First-principles data

* B19 WIr: Eliashberg theory (on r2SCAN's linear response, with PBEsol's spin-orbit correction) electron–phonon coupling constant times mean square phonon energy 155.8 meV², logarithmic moment ω_log of the Eliashberg spectral function at the r2SCAN level, after any spin-orbit correction 17.0 meV
* V3Mo2Ru in Cmmm: r2SCAN electron–phonon coupling constant times mean square phonon energy 235 meV², logarithmic moment ω_log of the Eliashberg spectral function at the r2SCAN level, after any spin-orbit correction 25.0 meV
* Cu7 Ni1 in No. 225: r2SCAN electron–phonon coupling constant times mean square phonon energy 43.7 meV², logarithmic moment ω_log of the Eliashberg spectral function at the r2SCAN level, after any spin-orbit correction 19.0 meV
* Ag5 Mg6 Rh1 in No. 71: r2SCAN electron–phonon coupling constant times mean square phonon energy 83 meV², logarithmic moment ω_log of the Eliashberg spectral function at the r2SCAN level, after any spin-orbit correction 12.3 meV
* Ho5 Se5 Si1 in No. 12: r2SCAN electron–phonon coupling constant times mean square phonon energy 68.5 meV², logarithmic moment ω_log of the Eliashberg spectral function at the r2SCAN level, after any spin-orbit correction 14.9 meV
* CsCl-type MgRh in Pm-3m: r2SCAN electron–phonon coupling constant times mean square phonon energy 62 meV², logarithmic moment ω_log of the Eliashberg spectral function at the r2SCAN level, after any spin-orbit correction 14.7 meV
* In3 Ir2 Sc3 in No. 189: Eliashberg theory (on r2SCAN's linear response, with PBEsol's spin-orbit correction) electron–phonon coupling constant times mean square phonon energy 157 meV², logarithmic moment ω_log of the Eliashberg spectral function at the r2SCAN level, after any spin-orbit correction 14.6 meV